Calculated properties

At the r2SCAN+SOC level, Au substituting for Pt (next to 4 Ge, 3 Pd and 3 Pt) in PdPt2NiGe2 [P3m1] (1 in 12) shows a density of states within about 0.4 eV of the Fermi level of 0.334 states/eV per atom.

According to r2SCAN+D3(BJ), monoclinic S5Se3V4 [Cm] has a density of states within about 0.4 eV of the Fermi level of 0.572 states/eV per atom, a spin polarisation near the Fermi level of 72.22 % and a largest spin moment on one atom of 1.278 μB.

According to TASK, rhombohedral Rh3S8 [R-3] has a density of states within about 0.4 eV of the Fermi level of 0.331 states/eV per atom.

At the AM05 level, orthorhombic Ge2HfNi4Si2Zr2 [Immm] shows a density of states within about 0.4 eV of the Fermi level of 0.411 states/eV per atom.

According to vdW-DF3-opt1, tetragonal CaCu2La2O6 [I4/mmm] has a density of states within about 0.4 eV of the Fermi level of 0.152 states/eV per atom.

According to PBEsol, substitutional nitrogen on the carbon site (N_C) (next to 6 Ti) in hexagonal AlC3Ti2W2 [P-6m2] (x_N = 5.56%) has a density of states within about 0.4 eV of the Fermi level of 0.511 states/eV per atom.

At the BEEF-vdW level, a neutral Sc-on-Sn antisite in Sc3Pt2Sn3 [P31m] (24-atom cell) shows a density of states within about 0.4 eV of the Fermi level of 0.538 states/eV per atom.

At the HSE06 level, hexagonal IrSi7Y4 [P-6m2] (middle impurity pair) (remark: doubtful) shows a density of states within about 0.4 eV of the Fermi level of 0.293 states/eV per atom.

At the r2SCAN level, trigonal Ti3Zn8Zr [P3m1] shows a density of states within about 0.4 eV of the Fermi level of 0.438 states/eV per atom, a spin polarisation near the Fermi level of -7.13 % and a largest spin moment on one atom of 1.436 μB.

At the r2SCAN level, tetragonal Co2FePt [P4/mmm] shows a density of states within about 0.4 eV of the Fermi level of 0.708 states/eV per atom, a spin polarisation near the Fermi level of -66.71 % and a largest spin moment on one atom of 3.175 μB.

According to LDA, Sc2SbO2 [I4/mmm] has a density of states within about 0.4 eV of the Fermi level of 0.131 states/eV per atom.

At the HSE06+D3(BJ) level, substitutional selenium on the tellurium site (Se_Te) in 1T-HfTe2 (1 out of 18) shows a density of states within about 0.4 eV of the Fermi level of 0.163 states/eV per atom.

At the r2SCAN level, substitutional cadmium on the zinc site (Cd_Zn) in tetragonal IrMg6Zn [I4/mmm] (1 out of 9) shows a density of states within about 0.4 eV of the Fermi level of 0.290 states/eV per atom.

According to r2SCAN+D3(BJ), substitutional titanium on the vanadium site (Ti_V) in hexagonal Br3Cl3V2 [P-62m] (x_Ti = 16.7%) has a density of states within about 0.4 eV of the Fermi level of 0.443 states/eV per atom, a spin polarisation near the Fermi level of 99.26 %, a net spin moment of the cell of 11 μB and a largest spin moment on one atom of 2.115 μB.

According to optPBE-vdW, monoclinic Ir4Rh [C2/m] has a density of states within about 0.4 eV of the Fermi level of 1.032 states/eV per atom.

At the rVV10 level, orthorhombic MoS8TiV2 [Pmm2] shows a density of states within about 0.4 eV of the Fermi level of 0.513 states/eV per atom, a spin polarisation near the Fermi level of 21.64 % and a largest spin moment on one atom of 0.783 μB.